Simulation summary

At the transition-state theory on rev-vdW-DF2//r²SCAN+rVV10 level, the reaction SiHCl* → SiCl* + H* (decomposition of an adsorbed fragment; the group's H moves to a surface Si atom that is two bonds from its site) bridging the two atoms of one dimer (Si and Si) on otherwise bare Si(001)-(2×1) (2.36 nm² surface cell) (remark: r2SCAN+rVV10 missed its lab check on barriers; the path was followed in a higher electronic state) shows a decadic logarithm of the kinetic constant for passing over the barrier, k in s⁻¹, at 400 °C of 6.9, a decadic logarithm of the kinetic constant for passing over the barrier, k in s⁻¹, at 600 °C of 8.4, a decadic logarithm of the kinetic constant for passing over the barrier, k in s⁻¹, at 800 °C of 9.3 and a decadic logarithm of the kinetic constant for passing over the barrier, k in s⁻¹, at 1000 °C of 9.9.
According to transition-state theory on r²SCAN+rVV10, the reaction C (second layer) + Si (top layer) → C (top layer) + Si (second layer) (direct exchange between the top two layers; the two bonded atoms swap places directly, with no adatom or vacancy to help) on Cl-covered Si(001)-2×1 (2.36 nm² cell) (remark: not checked against measurements) has a decadic logarithm of the kinetic constant for passing over the barrier, k in s⁻¹, at 400 °C of -10.2, a decadic logarithm of the kinetic constant for passing over the barrier, k in s⁻¹, at 600 °C of -4.7, a decadic logarithm of the kinetic constant for passing over the barrier, k in s⁻¹, at 800 °C of -1.3 and a decadic logarithm of the kinetic constant for passing over the barrier, k in s⁻¹, at 1000 °C of 1.0.
At the transition-state theory on RPBE//r²SCAN+rVV10 level, the etch step *RuO3 + *O → RuO4(g) (the Ru is an adatom, and takes O from the terrace) on Ru(0001) with its terrace covered by 8.9 O per nm² (1.01 nm² surface cell) (remark: not checked against measurements; a higher saddle may lie on the way; a lower path may exist; the products lie above the transition state) shows a decimal logarithm of the rate constant for surmounting the barrier (s⁻¹) at T = 25 °C of -5.8, a decimal logarithm of the rate constant for surmounting the barrier (s⁻¹) at T = 250 °C of 2.2 and a decimal logarithm of the rate constant for surmounting the barrier (s⁻¹) at T = 600 °C of 6.5.
At the transition-state theory on rev-vdW-DF2//r²SCAN+rVV10 level, the reaction Ga (adatom) + In (top layer) → Ga (top layer) + In (adatom) (an adatom's exchange into the top layer) on clean InP(110) (1.47 nm² cell) (remark: not checked against measurements) shows a decadic logarithm of the kinetic constant for passing over the barrier, k in s⁻¹, at 400 °C of 4.6, a decadic logarithm of the kinetic constant for passing over the barrier, k in s⁻¹, at 550 °C of 6.0 and a decadic logarithm of the kinetic constant for passing over the barrier, k in s⁻¹, at 700 °C of 7.0.
At the transition-state theory on HSE06-D3(BJ)//r²SCAN+rVV10 level, the reaction SiHCl2* → SiHCl* + Cl* (decomposition of an adsorbed fragment; the group's Cl moves to a surface Ge atom that is three or more bonds from its site, and its Si atom bonds to a surface Ge atom that is two bonds from its site) at the two atoms of one dimer (Ge-SiHCl2 and Ge-H) on otherwise clean Si(001)-2×1, with its top layer of Ge (2.36 nm² cell) (remark: r2SCAN+rVV10 missed its lab check on barriers; a state with two lone dangling bonds may have a lower, spin-polarized form) shows a decadic logarithm of the kinetic constant for passing over the barrier, k in s⁻¹, at 400 °C of 5.7, a decadic logarithm of the kinetic constant for passing over the barrier, k in s⁻¹, at 600 °C of 7.2, a decadic logarithm of the kinetic constant for passing over the barrier, k in s⁻¹, at 800 °C of 8.2 and a decadic logarithm of the kinetic constant for passing over the barrier, k in s⁻¹, at 1000 °C of 8.8.
At the transition-state theory on r²SCAN+rVV10 level, the etch step (*O)3Si(OH) + HF(g) + HF(g) → (*O)2SiF(OH) + *OH + HF(g) (HF breaking the Si-O back bond, with a second HF as the proton's relay) on amorphous SiO₂ with an OH coverage of 4.1 nm⁻² (Si site with initial Si–O bond lengths of 1.60, 1.63, 1.64 and 1.64 Å, cell area 1.45 nm²) (remark: this method missed its lab check on barriers; one patch of a glass that a learned potential made; one site of one small amorphous model; the surface is metastable, as it has a lower form) shows a log10 of the rate constant (s⁻¹) from the adsorbed state at 25 °C of -4.1, a log10 of the rate constant (s⁻¹) from the adsorbed state at 250 °C of 2.8 and a log10 of the rate constant (s⁻¹) from the adsorbed state at 600 °C of 6.3.
At the transition-state theory on ωB97M-V//r²SCAN+rVV10 level, the reaction Mo(CO)6 → Mo(CO)5* + CO (neutral ligand's displacement) on β-Si₃N₄ (0001) surface with NH₂ and NH densities of 6.0 and 6.0 nm⁻², respectively (1.50 nm² surface cell) (remark: not checked against measurements) shows a log10 of the rate constant in s⁻¹ from the adsorbed state at 300 °C of 0.7 and a log10 of the rate constant in s⁻¹ from the adsorbed state at 400 °C of 2.4.
According to transition-state theory on r²SCAN+rVV10, the reaction O-SiMe2(NMe2)* + H2O → O-SiMe2(OH)* + HNMe2 (co-reactant's ligand exchange; following O-H* + SiMe2(NMe2)2 → O-SiMe2(NMe2)* + HNMe2; the grafted Si is bonded to one O of the surface) on α-Al₂O₃(0001), hydroxylated, 15.3 bridging OH groups/nm² (1.37 nm² surface cell) (remark: this method missed its lab check on barriers) has a log10 of the rate constant in s⁻¹ from the adsorbed state at 300 °C of -2.5 and a log10 of the rate constant in s⁻¹ from the adsorbed state at 400 °C of -0.4.
According to transition-state theory on r²SCAN+rVV10, the reaction Bi (adatom) + Ge (top layer) → Bi (top layer) + Ge (adatom) (an adatom's exchange into the top layer) on adsorbate-free Ge-terminated Si(001) surface with 2×1 periodicity (2.36 nm² surface cell) (remark: not checked against measurements) has a decadic logarithm of the kinetic constant for passing over the barrier, k in s⁻¹, at 400 °C of 5.7, a decadic logarithm of the kinetic constant for passing over the barrier, k in s⁻¹, at 600 °C of 7.3, a decadic logarithm of the kinetic constant for passing over the barrier, k in s⁻¹, at 800 °C of 8.3 and a decadic logarithm of the kinetic constant for passing over the barrier, k in s⁻¹, at 1000 °C of 9.0.
According to transition-state theory on rev-vdW-DF2//r²SCAN+rVV10, the reaction TiCl3* → TiCl2* + Cl* (further dissociation; following TiCl4 → TiCl3* + Cl*; the grafted Ti is bonded to three Rh of the surface) on clean Rh(111) (0.99 nm² surface cell) (remark: not checked against measurements; its electronic state is in doubt; r2SCAN+rVV10's magnetism here may be an artefact) has a decadic logarithm of the kinetic constant for passing over the barrier, k in s⁻¹, at 100 °C of 10.2, a decadic logarithm of the kinetic constant for passing over the barrier, k in s⁻¹, at 200 °C of 10.6, a decadic logarithm of the kinetic constant for passing over the barrier, k in s⁻¹, at 300 °C of 10.9 and a decadic logarithm of the kinetic constant for passing over the barrier, k in s⁻¹, at 400 °C of 11.0.
At the transition-state theory on rev-vdW-DF2//r²SCAN+rVV10 level, the reaction As (second layer) + Si (top layer) → As (top layer) + Si (second layer) (direct exchange between the top two layers; the two bonded atoms swap places directly, with no adatom or vacancy to help) on bare silicon (001) wafer surface, 2×1 reconstructed (2.36 nm² surface cell) (remark: not checked against measurements; a bare dimer is flat rather than buckled in some state) shows a decadic logarithm of the kinetic constant for passing over the barrier, k in s⁻¹, at 400 °C of 5.3, a decadic logarithm of the kinetic constant for passing over the barrier, k in s⁻¹, at 600 °C of 7.1, a decadic logarithm of the kinetic constant for passing over the barrier, k in s⁻¹, at 800 °C of 8.2 and a decadic logarithm of the kinetic constant for passing over the barrier, k in s⁻¹, at 1000 °C of 9.0.
According to transition-state theory on HSE06-D3(BJ)//r²SCAN+rVV10, the reaction O-H* + O-Zr(C5H5)(NMe2)2* → (O)2Zr(C5H5)(NMe2)* + HNMe2 (later ligand exchange; following O-H* + ZrCp(NMe2)3 → O-Zr(C5H5)(NMe2)2* + HNMe2; the grafted Zr is bonded to two O of the surface) on amorphous InGaZnO₄ with 6.9 OH/nm² (1.16 nm² surface cell) (remark: r2SCAN+rVV10 missed its lab check on barriers; a higher saddle may lie on the way; may be largely strain; one patch of a glass that a learned potential made; the products lie above the transition state) has a decadic logarithm of the kinetic constant for passing over the barrier, k in s⁻¹, at 100 °C of 2.8, a decadic logarithm of the kinetic constant for passing over the barrier, k in s⁻¹, at 200 °C of 4.8, a decadic logarithm of the kinetic constant for passing over the barrier, k in s⁻¹, at 300 °C of 6.1 and a decadic logarithm of the kinetic constant for passing over the barrier, k in s⁻¹, at 400 °C of 7.1.